Calculated properties

At the PBE level, Sc3AlO6 in R3 shows a calculated energy gap of 4.36 eV.

At the PBE level, a Ru_Ta center in LiNbO3-type TaLiO3 (on 1 of 8 sublattice sites) shows a total spin magnetic moment of the cell of 3 Bohr magnetons and a maximum local spin moment of 1.404 Bohr magnetons.

At the LAK level, a two-dimensional crystal of As2Se3 shows an electron affinity of 3.65 eV.

At the PBEsol level, the (010) surface of MgCd3S2Se2 in Cm (8.4 Å film) shows a VBM depth below vacuum of 6.03 eV.

According to r2SCAN, a Ga_Ge center in SnGeSiN4 in Imma (on 1 of 4 sublattice sites) has an energy of substitution of 0.99 eV.

According to PBEsol, In2AlGaO6 in R3 has a lattice constant a of 5.209 Å, a c of 13.59 Å, a density ρ of 6.588 g/cm³, an avg. NN distance rNN of 1.958 Å and a mean interatomic distance between indium and its 6 nearest neighbouring atoms of 2.189 Å.

At the HSE03 level, GaAlIn4P3As3 in Cm shows a calculated energy gap of 0.70 eV.

According to HSE06@PBE, a (100) thin film of CsCNS (thickness ~8 Å, Se replacing the outermost S atoms) has an electron affinity of 1.29 eV.